Computed values

Q: What does PBEsol give for a neutral vacancy on the Te sublattice in ordered GeTe0.25Se0.75 (No. 160) (32-atom supercell, referenced to the pure elements)?
A: The defect formation energy is 1.61 eV.

Task: estimate the LDA result for a neutral vacancy on the Cs sublattice in ordered CsCl0.5Br0.5 (No. 123) (32-atom supercell, referenced to the pure elements) (remark: doubtful: it includes the strain energy of another functional's geometry).
Answer: defect formation energy 4.84 eV

Task: estimate the MACE-MPA-0 (machine-learned potential) result for a neutral Si vacancy (4-fold site) in Ge3Si3N8 (Imm2) (28-atom cell, from the pure elements).
Answer: defect formation energy 7.98 eV

Q: What does SevenNet-0+D3(BJ) (machine-learned potential) give for a neutral vacancy on the O sublattice (site 2 of 2) in Li2O6SbTa (No. 146) (40-atom supercell, referenced to the pure elements)?
A: The defect formation energy is 4.05 eV.

Q: What does PBEsol give for a neutral B interstitial in Au2InGa2 (P63/mmc) (30-atom cell, from the pure elements)?
A: The defect formation energy is 2.39 eV.

Q: What does PBEsol give for a neutral vacancy on the Ce sublattice in Ce2LaO3 (No. 164) (24-atom supercell, referenced to the pure elements)?
A: The defect formation energy is 2.84 eV.

Task: estimate the r2SCAN+D4 result for a neutral vacancy on the In sublattice (next to 2 As and 2 P) in AsIn3PSb (No. 44) (30-atom supercell, referenced to the pure elements) (remark: doubtful: it includes the strain energy of another functional's geometry).
Answer: defect formation energy 4.02 eV

Q: What does LDA give for a neutral Zr vacancy in ZrSeF2 (P4/mmm) (32-atom cell, from the pure elements) (remark: doubtful: it includes the strain energy of another functional's geometry)?
A: The defect formation energy is 5.51 eV.

Task: estimate the PET-MAD-S 1.6 (machine-learned potential) result for a neutral Si antisite on the Ge site in ordered Si0.875Ge0.125 (No. 8) (Si-rich case, periodic cell with 32 atoms).
Answer: defect formation energy 0.13 eV

Q: What does r²SCAN give for a neutral vacancy on the Ag sublattice in AgAl2Pd (No. 225) (32-atom supercell, referenced to the pure elements) (remark: doubtful)?
A: The defect formation energy is -0.18 eV.

Q: What does PBEsol give for a neutral vacancy on the La sublattice in a sheet of CILa (24-atom supercell, referenced to the pure elements)?
A: The defect formation energy is 4.75 eV.

Task: estimate the PBEsol result for a neutral Ti antisite on the Ba site in tetragonal BaO3Ti (40-atom supercell, referenced to the pure elements) (remark: doubtful: it includes the strain energy of another functional's geometry).
Answer: defect formation energy 2.48 eV

Q: What does LDA give for neutral O in an interstitial position in Mo3S8Ta (No. 25) (24-atom supercell, referenced to the pure elements) (remark: doubtful: it includes the strain energy of another functional's geometry)?
A: The defect formation energy is -0.54 eV.

Q: What does PBE give for a neutral O vacancy (next to 1 Zr) in Pb2ZrTiO6 (Pmm2) (30-atom cell, from the pure elements) (remark: doubtful: it includes the strain energy of another functional's geometry)?
A: The defect formation energy is 4.92 eV.

Task: estimate the vdW-DF-cx result for a neutral vacancy on the O sublattice (next to 1 Ir and 2 Ti) in IrO4Ti (No. 113) (24-atom supercell, referenced to the pure elements) (remark: doubtful: it includes the strain energy of another functional's geometry).
Answer: defect formation energy 4.07 eV

Q: What does MACE-MPA-0 (machine-learned potential) give for a neutral S vacancy in rock-salt MgS (Fm-3m) (32-atom cell, Mg-rich)?
A: The defect formation energy is 1.43 eV.

Q: What does SevenNet-l3i5 (machine-learned potential) give for a neutral Pb vacancy (site 6 of 6) in Pb2SeTe (P1) (24-atom cell, from the pure elements)?
A: The defect formation energy is 1.31 eV.

Q: What does PBE give for a neutral B interstitial in NbAl12 (Im-3) (26-atom cell, Al-rich) (remark: doubtful: it includes the strain energy of another functional's geometry)?
A: The defect formation energy is 0.53 eV.

Task: estimate the PBE result for a neutral vacancy on the Sn sublattice in HfSe6SnZr (No. 156) (36-atom supercell, referenced to the pure elements) (remark: doubtful: it includes the strain energy of another functional's geometry).
Answer: defect formation energy 4.05 eV

Task: estimate the PBE result for a neutral Ga vacancy in CuPt-ordered AlGaAs2 (R3m) (28-atom cell, from the pure elements).
Answer: defect formation energy 3.51 eV

Task: estimate the r²SCAN result for a neutral In antisite on the Ga site (site 1 of 4) in ordered In0.5Ga0.5N (No. 156) (48-atom supercell, referenced to the pure elements) (remark: doubtful: it includes the strain energy of another functional's geometry).
Answer: defect formation energy 1.07 eV

Q: What does PBE+D3 give for a neutral Li interstitial in Al2TeSe (R3m) (28-atom cell, from the pure elements) (remark: doubtful: it includes the strain energy of another functional's geometry)?
A: The defect formation energy is -0.19 eV.

Q: What does LDA give for a neutral C interstitial in rock-salt TiC (Fm-3m) (32-atom cell, Ti-rich) (remark: doubtful: it includes the strain energy of another functional's geometry)?
A: The defect formation energy is 4.59 eV.

Q: What does SevenNet-0 (machine-learned potential) give for a neutral vacancy on the O sublattice (site 1 of 4) in LaNb2O8Y (No. 5) (24-atom supercell, referenced to the pure elements)?
A: The defect formation energy is 5.99 eV.

Q: What does MACE-MPA-0 (machine-learned potential) give for a neutral vacancy on the Ti sublattice in SnTe4Ti (No. 10) (24-atom supercell, referenced to the pure elements) (remark: doubtful: it includes the strain energy of another functional's geometry)?
A: The defect formation energy is 2.73 eV.

Task: estimate the SevenNet-0 (machine-learned potential) result for a neutral Cu-on-Co antisite in CoCuAl2 (P4/mmm) (32-atom cell, from the pure elements).
Answer: defect formation energy 0.84 eV

Q: What does r2SCAN+D3(BJ) give for a neutral Al vacancy (next to 1 As and 3 P) in GaAl2PAs2 (P3m1) (24-atom cell, from the pure elements) (remark: doubtful: it includes the strain energy of another functional's geometry)?
A: The defect formation energy is 5.15 eV.

Q: What does PBE give for a neutral Si vacancy (site 7 of 7) in Si7C3 (Cm) (30-atom cell, Si-rich)?
A: The defect formation energy is -1.09 eV.

Q: What does r2SCAN+D4 give for a neutral Gd-on-Li antisite in LiGdSe2 (R-3m) (28-atom cell, from the pure elements) (remark: doubtful: it includes the strain energy of another functional's geometry)?
A: The defect formation energy is -0.44 eV.

Q: What does SevenNet-l3i5 (machine-learned potential) give for a neutral vacancy on the Se sublattice (site 4 of 4) in ordered Ta0.25Nb0.75Se2 (No. 10) (24-atom supercell, referenced to the pure elements)?
A: The defect formation energy is 2.56 eV.

Q: What does BLYP give for a neutral Ti antisite on the Zr site in N3Ti2Zr (No. 139) (30-atom supercell, referenced to the pure elements) (remark: doubtful: it includes the strain energy of another functional's geometry)?
A: The defect formation energy is -0.56 eV.

Q: What does PET-OMat-S (machine-learned potential) give for a neutral vacancy on the Au sublattice in AuPt7 (No. 225) (Au-rich case, periodic cell with 32 atoms)?
A: The defect formation energy is 0.30 eV.